First-principles data

K2Pb(CO3)2 (R-3m, #166) by r²SCAN -> shortest C–O bond length 1.29 angstrom, shortest Pb–O bond length 2.52 angstrom, shortest K–O bond length 2.86 angstrom
BaPd4SnP2 (P4/mmm) by r²SCAN -> shortest Pd–P bond length 2.36 angstrom, shortest Pd–Sn bond length 2.73 angstrom, shortest Ba–P bond length 3.46 angstrom